DFT results

monoclinic Ga<sub>2</sub>Ni<sub>4</sub>La<sub>3</sub> in C2/m was studied in DFT-r2SCAN, where its magnetic moment per atom equals 0.0 Bohr magnetons per atom.

Within HSE06+D3, SbF3 in Imm2 is found to have a magnetic moment per atom of 0.0 Bohr magnetons per atom.

Within DFT-r2SCAN, tetragonal Ru<sub>2</sub>MgY<sub>3</sub> in P4/mmm is found to have a magnetic moment per atom of 0.0 Bohr magnetons per atom.

Within r²SCAN+D4, monoclinic HfAsNBr<sub>2</sub> in P2<sub>1</sub>/m is found to have a magnetic moment per atom of 0.0 Bohr magnetons per atom.

Within DFT-PBEsol, Ba3IrN3 in P63/m is found to have a magnetic moment per atom of 0.0 Bohr magnetons per atom.

SrCu3Te3 in R3m was studied in DFT-r2SCAN, where its magnetic moment per atom equals 0.0 Bohr magnetons per atom.

Within r²SCAN+rVV10, rhombohedral CuLiF<sub>2</sub> in R-3m is found to have a magnetic moment per atom of 0.0 Bohr magnetons per atom.

S3O8 in P1 was studied in r²SCAN+rVV10, where its magnetic moment per atom equals 0.0 Bohr magnetons per atom.

hexagonal KH in P6<sub>3</sub>/mmc was studied in r²SCAN+rVV10, where its magnetic moment per atom equals 0.0 Bohr magnetons per atom.

rhombohedral Tc<sub>2</sub>Mo<sub>3</sub> in R-3m was studied in r²SCAN+rVV10, where its magnetic moment per atom equals 0.0 Bohr magnetons per atom.

Within DFT-r2SCAN, tetragonal AuRaH<sub>2</sub> in P4/mbm is found to have a magnetic moment per atom of 0.0 Bohr magnetons per atom.

rhombohedral CdKAs<sub>3</sub>O<sub>6</sub> in R3 was studied in DFT-r2SCAN, where its magnetic moment per atom equals 0.0 Bohr magnetons per atom.

Within r²SCAN+rVV10, tetragonal In<sub>3</sub>Mg<sub>2</sub>Li<sub>2</sub>P<sub>5</sub> in I-4m2 is found to have a magnetic moment per atom of 0.0 Bohr magnetons per atom.

stannite-type HgCu<sub>2</sub>GeS<sub>4</sub> was studied in DFT-HSE06, where its magnetic moment per atom equals 0.0 Bohr magnetons per atom.

tetragonal Ru<sub>2</sub>YbAs<sub>2</sub> in I4/mmm was studied in DFT-r2SCAN, where its magnetic moment per atom equals 0.0 Bohr magnetons per atom.

Within r²SCAN+rVV10, tetragonal SnSr<sub>2</sub>Se<sub>4</sub> in I-42d is found to have a magnetic moment per atom of 0.0 Bohr magnetons per atom.

tetragonal MoZrSb in I4/mmm was studied in DFT-r2SCAN, where its magnetic moment per atom equals 0.0 Bohr magnetons per atom.

Within DFT-r2SCAN, monoclinic GaLuF<sub>6</sub> in P2<sub>1</sub>/c is found to have a magnetic moment per atom of 0.0 Bohr magnetons per atom.

Within DFT-r2SCAN, tetragonal CdGeN<sub>2</sub> in I-42d is found to have a magnetic moment per atom of 0.0 Bohr magnetons per atom.

orthorhombic LuRb<sub>3</sub>Ge<sub>3</sub>O<sub>9</sub> in Pna2<sub>1</sub> was studied in DFT-r2SCAN, where its magnetic moment per atom equals 0.0 Bohr magnetons per atom.

hexagonal Na<sub>2</sub>Sb in P-62m was studied in DFT-r2SCAN, where its magnetic moment per atom equals 0.0 Bohr magnetons per atom.

rhombohedral HgLi<sub>4</sub>P<sub>2</sub> in R-3m was studied in r²SCAN+rVV10, where its magnetic moment per atom equals 0.0 Bohr magnetons per atom.

Within DFT-r2SCAN, tetragonal Al<sub>2</sub>RhFe in I4/mmm is found to have a magnetic moment per atom of 0.0 Bohr magnetons per atom.

Within r²SCAN+D4, PSCl in Ama2 is found to have a magnetic moment per atom of 0.0 Bohr magnetons per atom.

BeSnF4 in P21 was studied in DFT-r2SCAN, where its magnetic moment per atom equals 0.0 Bohr magnetons per atom.

tetragonal PtSrGe<sub>3</sub> in I4mm was studied in DFT-r2SCAN, where its magnetic moment per atom equals 0.0 Bohr magnetons per atom.

monoclinic RbSbSeS in Cc was studied in r²SCAN+rVV10, where its magnetic moment per atom equals 0.0 Bohr magnetons per atom.

Within DFT-PBEsol, hexagonal TlPt<sub>2</sub> in P6/mmm is found to have a magnetic moment per atom of 0.0 Bohr magnetons per atom.

hexagonal Ba<sub>3</sub>RhC<sub>3</sub>N<sub>3</sub> in P6<sub>3</sub>/m was studied in DFT-r2SCAN, where its magnetic moment per atom equals 0.0 Bohr magnetons per atom.

UBe14C8 in P-3m1 was studied in DFT-r2SCAN (remark: the magnetic order is undecided), where its magnetic moment per atom equals 0.0 Bohr magnetons per atom.

rhombohedral ordered Sn<sub>0.5</sub>Ge<sub>0.5</sub>Te in R-3m was studied in HSE06+D3, where its magnetic moment per atom equals 0.0 Bohr magnetons per atom.

monoclinic TaMg<sub>2</sub>N<sub>3</sub> in Cc was studied in DFT-r2SCAN, where its magnetic moment per atom equals 0.0 Bohr magnetons per atom.